First-principles data

Co7Al3 (P4/mmm) / r²SCAN / volume 11.3 Å³/atom
ScZn2Ge (P4/mmm) / r²SCAN / volume 16.4 Å³/atom